Computed values

Ga-site Mn complexed with a F interstitial defect in gallium nitride (GaN) (charge 0, spin 3/2, about Cs symmetry, nucleus: Mn with 1 F at 1.82 Å and 4 N at 1.92 to 2.02 Å, part of the defect and with the most spin) was studied in HSE (remark: transition-metal guests' couplings missed their lab check; the orbital term is left out, and may be large), where its ⁵⁵Mn isotropic hyperfine coupling constant equals -90.1 MHz and its ⁵⁵Mn dipolar HFC constant (A∥ − A_iso)/2 equals 20.1 MHz. Al-site Mn in aluminum nitride (AlN) (charge +2, spin 1, about C3v symmetry, nucleus: Mn with 4 N at 1.80 to 1.81 Å, part of the defect and with the most spin) was studied in HSE (remark: transition-metal guests' couplings missed their lab check; the orbital term is left out, and may be large), where its ⁵⁵Mn isotropic hyperfine coupling constant equals -73.5 MHz and its ⁵⁵Mn dipolar HFC constant (A∥ − A_iso)/2 equals 9.33 MHz.